DFT results

| Crystal | System | Functional | Remark | Apparent activation energy relative to the separated reactants [eV] | Activation barrier relative to the adsorbed state [eV] | Shift of the transition-state energy by the inhibitor, inhibited less uninhibited surface, each at its best site [eV] |
|---|---|---|---|---|---|---|
| a-SiO<sub>2</sub> with an OH site density of 4.1 sites/nm² | reaction Ru(tmm)(CO)3 → Ru(tmm)(CO)2* + CO (Ru(tmm)(CO)3 = tricarbonyl(trimethylenemethane)ruthenium) at a full inhibitor layer of HCOOH (bound by HCOOH + OH* → CHO2* + H2O; 4.1 per nm²), 1.45 nm² cell | r2SCAN+rVV10 | not checked against measurements; an unconfirmed saddle; one patch of a glass that a learned potential made; the slab has a lower form | 1.28 | 1.82 | 0.24 |